DFT results

## Mg5Ni3O8 (space group R-3m), spins parallel
WC results
largest single-site spin moment (m_max): 1.564 μ_B